Calculated properties

Q: What does r²SCAN give for SrMgIr2Si in P4/nmm, no. 129?
A: The mean Bader basin volume (Sr) is 16.8 Å³, the mean Bader basin volume (Mg) is 6.5 Å³, the mean Bader basin volume (Ir) is 29.9 Å³ and the mean Bader basin volume (Si) is 10.8 Å³.

Task: estimate the r²SCAN result for HfCuSiP in P4/nmm, no. 129.
Answer: mean Bader basin volume (Hf) 13.0 Å³, mean Bader basin volume (Cu) 11.1 Å³, mean Bader basin volume (Si) 17.2 Å³ and mean Bader basin volume (P) 18.2 Å³